Computed values

formula; case; functional; remark; result
Si-O scission by OH⁻(aq) in SiF3-OZr(OH)3 (Zr silicate cluster); 3 further explicit waters, etchant at 1 mol/L, associative path; r²SCAN-D4/SMD//B3LYP-D4; "this method missed its lab check; the change with temperature is unreliable; the metal has fewer neighbors than in many solids, so may react far more easily than its film; the metal may hold too few waters; forms with a further bridge, which can be much lower, were left out"; log10 of the per-bond transition state theory rate in s⁻¹ at 80 °C in 1 M etchant 6.5
aqueous-phase Si–N bond scission by HF + H3O⁺ in the SiBN model cluster SiF3-NHBH2; 3 further explicit waters, etchant at 1 mol/L, its parts already together, associative path; LC-ωPBE-D3(BJ)/SMD//B3LYP-D4; "this method missed its lab check; the change with temperature is unreliable; ωB97M-V's Si-N barriers are far below those from measured etch rates"; decadic logarithm of the Eyring–Polanyi rate per bond in s⁻¹ at 80 °C with the pre-formed etchant complex at 1 mol dm⁻³ 2.5
cleavage of the Al-O bond in Al(OH)2(H2O)-OSi(OH)3 (a model cluster for Al silicate) by aqueous HCl; 3 further explicit waters, etchant at 1 mol/L, its parts already together, a path on which the metal first binds the new group; LC-ωPBE-D3(BJ)/SMD//B3LYP-D4; "this method missed its lab check; the change with temperature is unreliable; the metal has fewer neighbors than in many solids, so may react far more easily than its film; the metal may hold too few waters; ωB97M-V's barriers on metals are below measured ones; forms with a further bridge, which can be much lower, were left out"; decadic logarithm of the Eyring–Polanyi rate per bond in s⁻¹ at 80 °C with the pre-formed etchant complex at 1 mol dm⁻³ 4.1
aqueous ScCl2(H2O)-NHSc(OH)2(H2O) + HCl reaction (Sc–N cleavage, ScN cluster model); 3 further explicit waters, etchant at 1 mol/L, its parts already together, a path on which the metal first binds the new group; ωB97M-V/C-PCM//B3LYP-D4; "this method missed its lab check; the change with temperature is unreliable; the metal has fewer neighbors than in many solids, so may react far more easily than its film; the metal may hold too few waters; ωB97M-V's barriers on metals are below measured ones; forms with a further bridge, which can be much lower, were left out"; decadic logarithm of the Eyring–Polanyi rate per bond in s⁻¹ at 80 °C with the pre-formed etchant complex at 1 mol dm⁻³ 0.3